Computed values

According to r2SCAN+rVV10, BiSiTe3 [No. 162] (at 300 K) has a single-grain lattice thermal conductivity κ_l (a axis, 100 nm grain) of 1.9 W/(m K), a phonon thermal conductivity in the b direction inside one 100 nm grain of 1.9 W/(m K) and an intragranular κ_lat along the c axis (grain size 100 nm) of 0.53 W/(m K).